First-principles data

- Fd-3m C(100) on Fm-3m NaCl(100): r2SCAN+rVV10 W_sep 0.494 J m-2, minimum interfacial distance 2.58 angstrom
- monoclinic Mg3P2O8(011)/tetragonal HfO2(100): r2SCAN+rVV10 with HSE06 band edges valence band discontinuity ΔEv (positive if higher in Mg3P2O8) -0.476 eV, conduction band discontinuity ΔEc (positive if higher in Mg3P2O8) 0.464 eV
- orthorhombic NdScO3(100)/tetragonal CuGaSe2(110): r2SCAN+rVV10 with HSE06 band edges (remark: 4f levels left out) valence band discontinuity ΔEv (positive if higher in NdScO3) -2.74 eV, conduction band discontinuity ΔEc (positive if higher in NdScO3) 2.02 eV
- ZrO1.45N0.36 on a 4H-SiC substrate: dielectric-dependent PBE0 (remark: a learned potential made the glass) calculated electronic band gap of the insulating layer 4.14 eV
- orthorhombic Zr3AlN(001)/tetragonal Cu2ZnSiTe4(001) junction: r2SCAN+rVV10 minimum interfacial distance 2.66 angstrom, interface dipole potential -0.914 eV
- orthorhombic ZnO2H2(010)/hexagonal MoTe2(0001): r2SCAN+rVV10 with HSE06 band edges valence band discontinuity ΔEv (positive if higher in ZnO2H2) -2.30 eV, conduction band discontinuity ΔEc (positive if higher in ZnO2H2) 1.41 eV
- hexagonal Ti2AlN(0001)/hexagonal Ti3Al(0001) junction: r2SCAN+rVV10 W_sep 5.12 J m-2, minimum interfacial distance 2.83 angstrom, contact potential 0.591 eV
- cubic BeTe(110)/cubic NaCl(110), lattice match 4: r2SCAN+rVV10 with HSE06 band edges valence band discontinuity ΔEv (positive if higher in BeTe) 4.45 eV, conduction band discontinuity ΔEc (positive if higher in BeTe) 0.147 eV
- 2D heterostructure LaOI/SnSe2: r2SCAN+rVV10 with HSE06 band edges conduction band discontinuity ΔEc (positive if higher in LaOI) 2.57 eV
- cubic Al(111) on an orthorhombic InOF(100) substrate: r2SCAN+rVV10 with HSE06 band edges (remark: this method failed a lab check: a barrier's change between two metals on one substrate) n-type barrier height -0.461 eV, p-type barrier height 3.60 eV
- tetragonal Nb3Si(100)/cubic La(100) junction: r2SCAN+rVV10 W_sep 2.89 J m-2, minimum interfacial distance 3.01 angstrom, contact potential 0.775 eV
- cubic Pt(110) on a cubic LaAlO3(110) substrate: r2SCAN+rVV10 with HSE06 band edges (remark: this method failed a lab check: a barrier's change between two metals on one substrate) n-type barrier height 2.23 eV, p-type barrier height 2.64 eV
- 2D heterostructure InOCl/HfSe3: r2SCAN+rVV10 with HSE06 band edges conduction band discontinuity ΔEc (positive if higher in InOCl) 0.159 eV
- Pd2Si [P-62m]: r²SCAN G 53 GPa, Young's modulus 146 GPa
- hexagonal TaSi2(0001)/trigonal PtS2(0001) junction: r2SCAN+rVV10 minimum interfacial distance 2.32 angstrom, interface dipole potential -1.19 eV
- tetragonal Ni2B(211) on an orthorhombic NaAlF4(010) substrate: r2SCAN+rVV10 with HSE06 band edges (remark: this method failed a lab check: a barrier's change between two metals on one substrate) n-type barrier height 3.88 eV, p-type barrier height 5.41 eV
- V4C3 [Cmmm]: r²SCAN bulk modulus 257 GPa
- cubic LaPb3(111)/cubic Co2FeAl(111) junction: r2SCAN+rVV10 W_sep 2.34 J m-2, minimum interfacial distance 2.58 angstrom, contact potential -0.351 eV
- cubic GaP(110)/orthorhombic Bi2SiO5(100) junction, lattice match 4: r2SCAN+rVV10 minimum interfacial distance 1.89 angstrom, interface dipole potential 0.407 eV
- I4/mcm Ta5Si3(101) on P3121 AlPO4(10-10): r2SCAN+rVV10 with HSE06 band edges (remark: this method failed a lab check: a barrier's change between two metals on one substrate) n-type barrier height 0.702 eV, p-type barrier height 7.14 eV
- CaHg3 [P63/mmc], (20-21) slab: r²SCAN surface energy per unit area 0.54 J m-2
- tetragonal Li2CN2(100)/tetragonal SnO2(110) junction: r2SCAN+rVV10 W_sep 1.13 J m-2, minimum interfacial distance 2.05 angstrom, interface dipole potential -1.60 eV
- Y3Si5 on InAlAs2(001): r2SCAN with HSE06 band edges (remark: this method failed a lab check: a barrier's change between two contacts on one III–V crystal; this method failed a lab check: a barrier's change between two nitrides or other such compounds on Si or Ge) n-type barrier height 0.719 eV, p-type barrier height 0.641 eV
- cubic Cu(111)/orthorhombic CaNb2O4(011) junction: r2SCAN+rVV10 (remark: this method failed a lab check: work of separation) W_sep 1.73 J m-2
- F-43m ZnSe(100) on Pbam PbZrO3(001), fit 2: r2SCAN+rVV10 W_sep 1.09 J m-2, minimum interfacial distance 1.92 angstrom, interface dipole potential 0.872 eV
- IrLu on amorphous Al2O3: r2SCAN with HSE06 band edges (remark: a learned potential made the glass; doubtful) p-type barrier height 4.66 eV
- cubic BaNbO3(100) on a cubic CaSe(100) substrate: r2SCAN+rVV10 with HSE06 band edges (remark: this method failed a lab check: a barrier's change between two metals on one substrate) n-type barrier height 1.19 eV, p-type barrier height 1.66 eV
- 2D heterostructure WSi2N4/HfNI: r2SCAN+rVV10 Eb 18.2 meV/Å^2, interlayer spacing 3.52 angstrom, interface dipole energy -0.0777 eV
- ZrRhGa [P-62m]: r²SCAN G 56 GPa, Young's modulus 150 GPa
- ZrSi2-type HfSi2, partner: Al(111), face: (0 0 1): r²SCAN work of adhesion Wad on Al(111) (r2SCAN) 1.68 J m-2, r2SCAN wetting ratio with Al(111) 0.89, r²SCAN-calculated excess energy per unit area of the interface with Al(111) 0.80 J m-2
- tetragonal In(001)/tetragonal Ta4N5(100) junction, lattice match 3: r2SCAN+rVV10 W_sep 1.55 J m-2, minimum interfacial distance 2.45 angstrom, contact potential 0.604 eV
- cubic CaO(100)/cubic CaTe(100): r2SCAN+rVV10 with HSE06 band edges valence band discontinuity ΔEv (positive if higher in CaO) -1.86 eV, conduction band discontinuity ΔEc (positive if higher in CaO) 1.43 eV